Computed values

DFT-r2SCAN predicts that Hf₂TiCN₂ in I4/mmm, No. 139 has a density of 10.94 g/cm^3, a mean nearest-neighbour (NN) spacing of 2.205 angstrom, a cell parameter a of 3.147 angstrom, a lattice parameter c of 13.63 angstrom and a ⟨d_NN⟩ (Ti site, 6-fold coordination) of 2.244 angstrom.
DFT-r2SCAN gives Na₂TlInBr₄ in P2/m, No. 10 (remark: doubtful) a m_e* of 0.57 m_e.
PET-OMAD-S (machine-learned potential) gives Rb₄AuBr₃ in Cmmm, No. 65 a frequency of the lowest Γ-point optical mode (negative values denote imaginary frequencies) of 27.61 cm-1.
DFT-PBEsol predicts that ZnAlPSe in R3m, No. 160 has an elastic tensor component C13 of 42.68 GPa, an elastic tensor component C33 of 142.5 GPa, an elastic tensor component C44 of 32.87 GPa, a ν_H of 0.287, a longitudinal wave velocity of the polycrystalline aggregate of 5.651 km s⁻¹ and a transverse sound velocity v_t of the polycrystalline aggregate of 3.087 km s⁻¹.
DFT-r2SCAN predicts that Li2HfBr6 in R-3 has an average volume per atom of 28.0 Å³ per atom.
mBJ predicts that LuGe2NbO8 in I-4 has a calculated minimum direct band gap of 3.506 eV.
DFT-PBEsol gives ScSnIO₆ in P312, No. 149 (biaxial ε_∥ = +2.4%, (0001) plane) (remark: doubtful: two programs disagree under PBEsol) an ε(0) of 43.2.
DFT-r2SCAN gives ScGe₂NbO₆ in Amm2, No. 38 an incompressibility of 92 GPa.
DFT-HSE06 predicts that CsRb₃K₂As₂ in P3m1, No. 156 (at a pressure of 1 GPa) has a calculated minimum direct band gap of 0.775 eV.
DFT-PBEsol predicts that Hg₅SSeTe₃ in R3m, No. 160 (-1% axial strain in the [0001] direction) has a frequency of the lowest Γ-point optical mode (negative values denote imaginary frequencies) of 13.80 cm-1.
r²SCAN+SOC predicts that ScZrW₄ in F4̄3m, No. 216 (biaxial ε_∥ = -2.25%, (111) plane) has an average volume per atom of 17.9 Å³ per atom.
rev-vdW-DF2 gives Pt₆Al₂B in Fm3̄m, No. 225 (using the Rh₆Al₂B cell parameters) an electronic density of states near the Fermi level (within about 0.2 eV) of 0.428 states/eV per atom.
DFT-PBEsol predicts that ZrTiGe in I4/mmm, No. 139 has an elastic tensor component C33 of 285.3 GPa, an elastic tensor component C44 of 85.72 GPa and a ν_H of 0.288.
DFT-PBEsol gives Sc₂InS in R3̄m, No. 166 an incompressibility of 82 GPa.
DFT-r2SCAN predicts that cubic perovskite BaMoO3 in Pm-3m has a frequency of the lowest Γ-point optical mode (negative values denote imaginary frequencies) of 144.5 cm-1.
DFT (LDA) gives Pb₃SnO₆ in R3̄, No. 148 (at a pressure of 1.5 GPa) (remark: without LO-TO splitting) a highest-frequency Γ mode without LO–TO splitting of 661 cm-1.